Calculations on platinum at the hafnium position in HfB2 in #191 (chemical potentials bounded by the elemental phases or spontaneous vacancy formation, competing compounds not considered) with r²SCAN (remark: not checked against measurements; may not be converged with the cell's size) yield a solution energy (Hf-rich, Pt from bulk Pt) of 5.77 eV and a solution energy (B-rich, Pt from bulk Pt) of 2.56 eV.
Calculations on Cd on Al's site in AuAl2 in Fm-3m with r²SCAN (remark: not checked against measurements) yield a solution energy (against bulk Cd and bulk Al) of 0.85 eV.